When Cu2 Hg1 Si1 Te4 (I-4, no. 82) (temperature: 600, bands: hse06, carriers: electrons, doping: 19) is calculated with strained cells' stresses (r²SCAN), the longitudinal modulus, as AMSET was given it is 84 GPa.

When In1 S2 Sc1 (R-3m, no. 166) (temperature: 600, bands: hse06, carriers: holes, doping: 19) is calculated with strained cells' stresses (r²SCAN), the longitudinal modulus, as AMSET was given it is 92 GPa.

When Li1 N2 Ta1 (R-3m, no. 166) (temperature: 300, carriers: holes, doping: 19) is calculated with strained cells' stresses (r²SCAN+rVV10), the longitudinal modulus, as AMSET was given it is 302 GPa.

We ran strained cells' stresses (r²SCAN) on As1 Sb9 Si1 Zn11 (P1, no. 1) (temperature: 600, bands: hse06, carriers: holes, doping: 19) and found that its longitudinal modulus, as AMSET was given it is 108 GPa.

When MgCdSb4 (F222) (temperature: 600, bands: hse06, carriers: holes, doping: 19) is calculated with strained cells' stresses (r²SCAN+rVV10), the longitudinal modulus, as AMSET was given it is 56 GPa.

When ordered Mg0.5Cd0.5Se2 (P21/c, no. 14) (temperature: 600, bands: hse06, carriers: holes, doping: 19) is calculated with strained cells' stresses (r²SCAN+rVV10), the longitudinal modulus, as AMSET was given it is 97 GPa.

We ran strained cells' stresses (r²SCAN) on half-Heusler TaFeSb (F-43m, no. 216) (temperature: 900, bands: hse06, carriers: holes, doping: 19) and found that its longitudinal modulus, as AMSET was given it is 322 GPa.

We ran strained cells' stresses (r²SCAN+rVV10) on As1 Cs1 Ga1 Sb3 (Pnma, no. 62) (temperature: 600, bands: hse06, carriers: electrons, doping: 19) and found that its longitudinal modulus, as AMSET was given it is 55 GPa.

We ran strained cells' stresses (r²SCAN) on Zn2Sb3As (P21/c) (temperature: 600, bands: hse06, carriers: holes, doping: 19) and found that its longitudinal modulus, as AMSET was given it is 82 GPa.

We ran strained cells' stresses (r²SCAN) on In3 Li3 Ni4 Pb1 Ti1 Zr3 (Cm, no. 8) (temperature: 300, bands: hse06, carriers: holes, doping: 19) and found that its longitudinal modulus, as AMSET was given it is 208 GPa.

We ran strained cells' stresses (r²SCAN) on BaCaCd2Sn2P4 (R3m) (temperature: 600, bands: hse06, carriers: holes, doping: 19) and found that its longitudinal modulus, as AMSET was given it is 98 GPa.

When Te2 W1 (P63/mmc, no. 194) (temperature: 600, bands: hse06, carriers: holes, doping: 19) is calculated with strained cells' stresses (r²SCAN+rVV10), the longitudinal modulus, as AMSET was given it is 84 GPa.

We ran strained cells' stresses (r²SCAN) on As1 Cd1 P1 (I212121, no. 24) (temperature: 600, bands: hse06, carriers: electrons, doping: 19) and found that its longitudinal modulus, as AMSET was given it is 81 GPa.

When CuCdAuSiTe4 (Pc) is calculated with strained cells' stresses (r²SCAN+rVV10), the longitudinal modulus, as AMSET was given it is 82 GPa.

We ran strained cells' stresses (r²SCAN+rVV10) on Al3 Bi4 In1 K2 Na2 Sb12 (Pm, no. 6) (temperature: 600, bands: hse06, carriers: electrons, doping: 19) and found that its longitudinal modulus, as AMSET was given it is 46 GPa.

When Ag3 Au3 Ge10 P12 (C2, no. 5) is calculated with strained cells' stresses (r²SCAN+rVV10), the longitudinal modulus, as AMSET was given it is 140 GPa.

When Co2 Se4 Zn1 (Fd-3m, no. 227) (temperature: 600, bands: hse06, carriers: electrons, doping: 19) is calculated with strained cells' stresses (r²SCAN+rVV10), the longitudinal modulus, as AMSET was given it is 166 GPa.

When Ga3 Se1 Te2 (Cmcm, no. 63) (temperature: 900, bands: hse06, carriers: electrons, doping: 19) is calculated with strained cells' stresses (r²SCAN+rVV10), the longitudinal modulus, as AMSET was given it is 50 GPa.

We ran strained cells' stresses (r²SCAN+rVV10) on K2NaAl3Sn15 (P1) (temperature: 900, bands: hse06, carriers: holes, doping: 19) and found that its longitudinal modulus, as AMSET was given it is 71 GPa.

We ran strained cells' stresses (r²SCAN) on LiLuSn (F-43m) (temperature: 300, bands: hse06, carriers: holes, doping: 19) and found that its longitudinal modulus, as AMSET was given it is 74 GPa.

When ordered W0.5Mo0.5I2 (Cmc21, no. 36) (temperature: 600, carriers: holes, doping: 19) is calculated with DFT (r2SCAN), the longitudinal modulus, as AMSET was given it is 17 GPa.

When In2 Rb1 Se4 Tl1 (I422, no. 97) (temperature: 600, bands: hse06, carriers: electrons, doping: 19) is calculated with strained cells' stresses (r²SCAN+rVV10), the longitudinal modulus, as AMSET was given it is 51 GPa.

We ran strained cells' stresses (r²SCAN) on NaMg3NbAs4 (P-43m) (temperature: 600, bands: hse06, carriers: holes, doping: 19) and found that its longitudinal modulus, as AMSET was given it is 53 GPa.

We ran strained cells' stresses (r²SCAN+rVV10) on Al1 In1 Na2 Sn4 (Cc, no. 9) (temperature: 900, bands: hse06, carriers: electrons, doping: 19) and found that its longitudinal modulus, as AMSET was given it is 69 GPa.